| compound | space group | functional | remark | alloy formation enthalpy from the Fd-3m parent compounds In$_2$Si$_2$O$_7$ and Sc$_2$Si$_2$O$_7$ [meV per atom] |
|---|---|---|---|---|
| ScIn3Si4O14 | R-3m | SevenNet-0 (machine-learned potential) | doubtful: the cell and its end members may not have kept one structure | 4.899 |